Simulation summary

crystal & space group & system & method & remark & principal ²⁵Mg hyperfine value (smallest in size) [MHz] & principal ²⁵Mg hyperfine value (middle in size) [MHz] & principal ²⁵Mg hyperfine value (largest in size) [MHz] \\
\hline
MgO & Fm-3m & Hg on Mg's site, charge +2, spin 1, about Oh symmetry, nucleus: Mg with 6 O at 2.03 to 2.13 Å, 4.29 Å from the atom with the most spin, mean of 6 alike & HSE06 & the isotropic part lacks core polarization & 0.21 & 0.21 & -0.60 \\